First-principles data

Task: estimate the r²SCAN+rVV10 result for an O atom (bonded to C, and to Al of the surface) of intact adsorbed tBuCOOH on Al<sub>2</sub>O<sub>3</sub> (amorphous, 7.2 surface OH per nm²) (at a coverage of 0.90/nm²) (remark: one small patch, and a learned potential made the glass; the surface is metastable, as it has a lower form).
Answer: O-C bond distance 1.24 angstrom, distance from adsorbate O to the bonded surface Al atom 1.93 angstrom and height h above the top non-H atom of the adsorbate-free slab -0.1 angstrom

Q: What does ωB97M-V//ωB97X-D3(BJ) give for gaseous WBr3 (name: tungsten tribromide) (remark: not checked against measurements)?
A: The IE_v is 8.28 eV, the EA_v is 1.70 eV, the electron affinity (adiabatic) is 2.11 eV and the anion vertical detachment energy is 2.71 eV.

Task: estimate the PBE0-D3(BJ) on r²SCAN+rVV10 geometries result for the reaction Si-O + NH3 → Si-NH2 + H-O of one molecule with one Si-O bond in amorphous SiOC (9 at.% C, no H, modeled as Si<sub>42</sub>C<sub>10</sub>O<sub>64</sub>) (one bond selected for low E<sub>TS</sub>, r = 1.67 Å, CN(attacked Si) = 4 O, CN(leaving O) = 2 Si, θ(Si–O–Si) = 158°) (remark: barely checked against measurements; the glass is a bond-switching model; probably about 0.2 eV too low, to judge by coupled cluster on molecules).
Answer: transition state energy E<sub>TS</sub> (referenced to the free gas and pristine glass) -0.47 eV

Q: What does r²SCAN+rVV10 give for tricarbonyl(2,3-dimethylbutadiene)ruthenium adsorbed on amorphous WO<sub>3</sub> slab with a surface OH density of 4.1 per nm², modeling the native oxide on tungsten (slab cell with a surface area of 1.46 nm²) (remark: one patch of a glass that a learned potential made)?
A: The d<sub>min</sub>(O_molecule–H_surface) is 1.84 angstrom and the Bader charge of the adsorbate is 0.03 e.

Task: estimate the DFT (r2SCAN) result for Ga on Ni's site in NiSi2 (space group Fm-3m) (remark: not checked against measurements).
Answer: elastic dipole P, with P<sub>ij</sub> = P δ<sub>ij</sub> (positive for expansion of the host) 14.9 eV

Q: What does DFT (r2SCAN) give for amorphous indium gallium oxide (1:2 In:Ga) with one O replaced by N (remark: a learned potential made the glass; not checked against measurements, and a related check on crystals missed; a single hole may be bound too weakly)?
A: The standard deviation over sites of the effective correlation energy U is 0.91 eV.

Q: What does DFT-LDA give for multilayer MoSe<sub>2</sub> with 5 layers in AbA–BcB–CaC–AbA–BcB registry (sites labeled bottom to top, uppercase for anions and lowercase for cations) (remark: not checked against measurements)?
A: The valence band edge referenced to the upper vacuum level is -5.272 eV and the vacuum-aligned CBM (top-side vacuum reference) is -4.518 eV.

Q: What does DFT (r2SCAN) give for Sr-substituted polar orthorhombic Hf<sub>0.5</sub>Zr<sub>0.5</sub>O<sub>2</sub> with Sr on 3.12% of cation sites and 1.56% of the O sites vacant to compensate it (biaxially strained (+1%) (111) film, one Zr<sub>16</sub>Hf<sub>15</sub>SrO<sub>63</sub> special quasi-random supercell, monodomain state, direction 1 the long axis and direction 3 the polar axis, with P measured from fluorite) (remark: not checked against measurements)?
A: The stress-form piezoelectric constant (e33) is -1.26 C/m2, the stress-form piezoelectric constant (e31) is -2.05 C/m2, the stress-form piezoelectric constant (e32) is -1.74 C/m2, the stress-form piezoelectric constant (e15) is -0.38 C/m2 and the stress-form piezoelectric constant (e24) is 0.59 C/m2.

Task: estimate the DFT-LDA result for w-ZnO:Be with Be at 4.17% of cation sites (zero pressure, one Zn<sub>46</sub>Be<sub>2</sub>O<sub>48</sub> SQS) (remark: not checked against measurements).
Answer: longitudinal acoustic velocity along c (open circuit) 6.69 km s⁻¹

Task: estimate the DFT (r2SCAN) result for an interstitial Ge solute atom in hydrogenated amorphous silicon carbonitride SiCN:H (39% H) (q = 0 e, averaged over the simulation cells) (remark: not checked against measurements; the glass is a bond-switching model; a lower path may be missing).
Answer: migration barrier over 10 Å from the lowest-energy site 2.94 eV

Task: estimate the ωB97M-V//ωB97X-D3(BJ) result for F⁺ elimination from C<sub>2</sub>F<sub>5</sub>COF⁺ in vacuum to yield CF<sub>3</sub>CF<sub>2</sub>CO (parent molecule: pentafluoropropionyl fluoride) (remark: not checked against measurements).
Answer: dissociation energy D_0 10.48 eV

Task: estimate the HSE06 (relaxed in HSE06) + transition-state theory with r²SCAN prefactors result for V_O in a-In-Zn-O (In:Zn = 1:1) (structure 1, 162 atoms per cell) (remark: a learned potential made the glass; not checked against measurements; corrected for the glass's own relaxation).
Answer: activation energy of diffusion for the defect in the +2 charge state, 100–400 °C 1.08 eV and log10 D<sub>0</sub> (cm²/s), q = +2, 100–400 °C -1.6

Q: What does RPBE//r²SCAN+rVV10 give for the reaction H2O(g) → O(surface) + H2(g) on Si0.5Ge0.5(100)-(2×1), with one Cl on each dimer atom, after adsorbing 1.6 O per nm² (1.23 nm² cell) (remark: r2SCAN+rVV10 missed its lab check on metals; a rebuilt layer, which a real surface needn't reach; one random arrangement of the alloy)?
A: The coverage-averaged reaction energy, 0 → this coverage is -0.63 eV.

Q: What does HISS give for H_i in a-In-Ga-Zn-O (In:Ga:Zn = 4:2:3) (average over sites, Fermi energy at the conduction band bottom, with respect to ½H<sub>2</sub>) (remark: a learned potential made the glass; not checked against measurements)?
A: The charged-state formation energy (q = +1) is -0.48 eV and the formation energy E<sub>form</sub> at net charge -1, using only hydride-type structures at net charge -1 is 0.85 eV.

Task: estimate the r²SCAN+rVV10 result for the reaction Si-CH3 + HBr → Si-Br + CH4 of one molecule with one Si-CH3 bond in organosilicate glass (SiCOH) with two methyl groups to three Si (modelled as Si27C18O45H54) (at one 1.85 Å bond picked for a low product, with the attacked Si bonded to 3 O and 1 C, and the leaving C to 3 H and 1 Si at angles of 111°, 111° and 111° to the bond, at the transition state) (remark: the glass is a bond-switching model).
Answer: attacked-Si Bader charge 3.16 e, Bader charge q(C) of the leaving atom -0.28 e, QTAIM charge of the molecule's Br atom -0.71 e and partial charge (Bader) on the transferred H -0.06 e

Q: What does r²SCAN-D4//ωB97X-D3(BJ) give for the gas-phase dissociation AlMe2(iPr) → AlMe2 + iPr (remark: not checked against measurements)?
A: The ΔE<sub>diss</sub>(0 K) is 2.72 eV.

Task: estimate the ωB97X-D3(BJ) result for gaseous Htriaz (name: 1,3-diisopropyltriazene).
Answer: zero-point vibrational energy 5.896 eV

Task: estimate the r²SCAN ΔSCF result for C incorporated on the N sublattice in sinoite (Si<sub>2</sub>N<sub>2</sub>O) (charge -1, atom: Si with 1 O at 1.65 Å, 1 C at 1.73 Å and 2 N at 1.75 to 1.76 Å, 1.7 Å from the defect) (remark: such values missed their lab check; the frozen core may make Si's shifts 10 to 20% too large).
Answer: ΔE<sub>B</sub>(Si 2p) relative to the perfect crystal -1.75 eV, initial-state contribution to the Si 2p core-level shift relative to the perfect crystal -1.58 eV and final-state contribution to the Si 2p core-level shift relative to the perfect crystal -0.17 eV

Task: estimate the LAK on r²SCAN geometries result for an In atom (bonded to 6 O; 3.98 Å from the defect) at an O vacancy holding two H (charge 0; as two H on metals; the missing O was bonded to 2 In and 2 Zn; nearest metals Zn at 1.9 Å, In at 2.1 Å, In at 2.2 Å, Zn at 3.0 Å and Zn at 3.3 Å) in amorphous indium-zinc oxide (1:2 In:Zn) (remark: such values missed their lab check, which had only other elements; a learned potential made the glass).
Answer: nuclear quadrupole interaction constant C_Q(¹¹⁵In) -56 MHz

Task: estimate the DFT (r2SCAN) result for an In atom (with a share of the trapped electrons; neighbours O at 2.13, 2.14, 2.16, 2.31 and 2.61 Å; nearest metal In at 2.96 Å; 3.09 Å from the defect) at interstitial H (charge -1; as a hydroxyl; nearest metals In at 2.4 Å, In at 2.5 Å, Ga at 2.8 Å, In at 2.9 Å and In at 3.0 Å) in amorphous indium-gallium oxide (1:1 In:Ga) (remark: such values missed their lab check, which had only other elements; a learned potential made the glass; it may ionize in a larger cell; metals trap two of the electrons, and in HSE06 such forms are almost never as stable as charge +1; includes a lasting rearrangement of the glass).
Answer: nuclear quadrupole interaction constant C_Q(¹¹⁵In) 242 MHz and asymmetry parameter of the nuclear quadrupole interaction 0.42

Q: What does r²SCAN+rVV10//rev-vdW-DF2 give for the reaction N2H4* → NH2NH* + H* on Ru(10-11) (remark: the same calculation in rev-vdW-DF2 missed its lab check)?
A: The E<sub>a</sub> from the adsorbed reactant is 0.77 eV and the apparent activation energy relative to the gas-phase reactant is -1.23 eV.

Task: estimate the DFT (r2SCAN) result for interstitial O complexed with Mg incorporated on the Zn sublattice in InGaZnO<sub>4</sub> (space group P2/m) (ordered rows of gallium and zinc, defect charge -2).
Answer: net atomic charge from Bader analysis for one Ga atom 3.6 Å from the center of the defect 1.91 e

Q: What does hybrid DFT (HSE06) give for wurtzite AlN with 16.7% In on the cation sublattice, the In atoms filling neighboring basal planes in turn (unstrained single-domain Al<sub>40</sub>In<sub>8</sub>N<sub>48</sub> supercell) (remark: not checked against measurements)?
A: The elastic modulus C11 is 358 GPa, the elastic modulus C12 is 130 GPa, the elastic modulus C13 is 108 GPa, the elastic modulus C33 is 368 GPa and the elastic modulus C44 is 100 GPa.

Q: What does r²SCAN + Boltzmann transport with a constant mean free path give for YB<sub>4</sub> (space group P4/mbm) (relaxed using the r2SCAN functional) (remark: not checked against measurements)?
A: The three-axis-averaged transverse orbital Δρ/ρ(0) at Bℓ = 100 T nm (ℓ the mean free path) is 3.8 %, the three-axis-averaged transverse orbital Δρ/ρ(0) at Bℓ = 1000 T nm (ℓ the mean free path) is 110 %, the ordinary (orbital) longitudinal magnetoresistance averaged over three axes at a field–mean-free-path product of 100 T nm is 1.7 % and the ordinary (orbital) longitudinal magnetoresistance averaged over three axes at a field–mean-free-path product of 1000 T nm is 25 %.

Q: What does PBEsol on r²SCAN+rVV10 geometries give for an unsupported 8-cation-layer ZrO<sub>2</sub> (110) slab cleaved from the monoclinic P21/c phase (3 HCl(ads) per side per cell, cell area 39 Å²) (remark: not checked against measurements)?
A: The surface energy γ (mean of both faces, relative to the crystal and free HCl at 0 K) is -0.32 J/m2, the energy measured from the monoclinic (P21/c) bulk and a reservoir of free HCl at 0 K is -95.5 meV per cation and the ΔE per adsorbed HCl with respect to the clean film (negative when adsorption is favored) is -1.355 eV.

Task: estimate the DFT (r2SCAN) result for Ta in an interstitial position in GaAl<sub>7</sub>N<sub>8</sub> (space group Cm) (atomically ordered alloy) (remark: the guest may have taken a host atom's site).
Answer: QTAIM charge of the Ta atom with the defect in the +4 charge state 2.12 e

Task: estimate the RPA+rSE@PBEsol//r²SCAN+rVV10 result for AlMe2Cl adsorbed on α-quartz SiO2(0001) with 9.7 F per nm² (adsorbed as the whole molecule, 0.70 per square nanometre) (remark: not checked against measurements; counts from the monomer, though the vapour can be largely dimers; at best metastable, as a reacted form is lower in r2SCAN+rVV10).
Answer: adsorption energy E<sub>ads</sub> (negative = exothermic) -0.47 eV

Q: What does scalar-relativistic r²SCAN give for the Cl–Ni pair (neutral atoms, isolated) (lowest-energy electronic state found)?
A: The HOMO energy at 0.5 Å is -2.09 eV, the HOMO energy at 0.6 Å is -5.67 eV, the HOMO energy at 0.7 Å is -5.76 eV, the HOMO energy at 0.8 Å is -5.88 eV, the HOMO energy at 0.9 Å is -6.28 eV and the HOMO energy at 1 Å is -6.11 eV.

Task: estimate the transition-state theory with Eckart tunneling on ωB97M-V//ωB97X-D3(BJ) result for the protonolysis reaction SiHCl<sub>3</sub>(g) + N<sub>2</sub>H<sub>4</sub>(g) → SiHCl<sub>2</sub>NHNH<sub>2</sub>(g) + HCl(g) (remark: this method missed its lab check on rates).
Answer: log10 of the bimolecular rate constant in cm³/(molecule·s) at 100 °C (high-pressure limit) -20.0, log10 of the bimolecular rate constant in cm³/(molecule·s) at 200 °C (high-pressure limit) -18.8, log10 of the bimolecular rate constant in cm³/(molecule·s) at 300 °C (high-pressure limit) -18.0 and log10 of the bimolecular rate constant in cm³/(molecule·s) at 400 °C (high-pressure limit) -17.4

Q: What does optB88-vdW//PBE0-D3(BJ) give for the gas-phase reaction AlFI2 → AlFI + I (remark: not checked against measurements)?
A: The molar reaction enthalpy at 298 K is 304.7 kJ mol⁻¹.

Task: estimate the ωB97M-V//ωB97X-D3(BJ) result for Br atom loss from gaseous SiBr<sub>2</sub> to form SiBr (remark: not checked against measurements).
Answer: ΔE<sub>diss</sub>(0 K) 3.70 eV

Q: What does DFT-LDA give for polar orthorhombic (Pca2_1) HfO<sub>2</sub>, La on 3.12% of cation sites, Al on 3.12% of cation sites, compensating O vacancies on 1.56% of O sites (zero pressure, one Hf<sub>30</sub>LaAlO<sub>63</sub> SQS) (remark: not checked against measurements)?
A: The a-axis length is 5.182 angstrom, the unit-cell dimension along the b axis is 4.966 angstrom and the c-axis lattice parameter is 5.014 angstrom.